HSE06 hybrid DFT run on HfO2 (space group Pca21), N on O's site next to N on O's site, charge +1, spin 1/2, on the O site with 3 Hf at a mean 2.10 Å and the O site with 3 Hf at a mean 2.10 Å, about C1 symmetry, nucleus: Hf with 5 O at 2.03 to 2.19 Å and 2 N at 2.05 to 2.19 Å, 2.05 Å from the atom with the most spin (remark: the electron may be partly the host's own; the isotropic part lacks core polarization) finished: isotropic ¹⁷⁷Hf hyperfine coupling a = -13.9 MHz, axial ¹⁷⁷Hf hyperfine coupling b (A∥ = a + 2b) = 1.42 MHz